formula, symmetry, method, ρλ along the worst axis [×10⁻¹⁶ Ω m²]
B11 TiAu, P4/nmm, r2SCAN, 26.5